Computed values

ordered ScZr0.75Ti0.25In (#12) was studied in PBEsol+DMFT, where its largest lasting moment of a d shell in the paramagnet equals 1.256 μB, its largest instantaneous moment of a d shell equals 1.952 μB and its mass enhancement of the quasiparticles equals 1.455.
Within PBEsol+DMFT, TaRuRh2 (#123) is found to have a largest lasting moment of a d shell in the paramagnet of 0.146 μB, a largest instantaneous moment of a d shell of 1.532 μB and a mass enhancement of the quasiparticles of 1.164.